gaseous RuH(PF3)4, name: hydridotetrakis(trifluorophosphine)ruthenium by ωB97M-V without VV10//ωB97X-D3(BJ) (remark: not checked against measurements) → static electronic polarizability (α_xx + α_yy + α_zz)/3 19.5 Å^3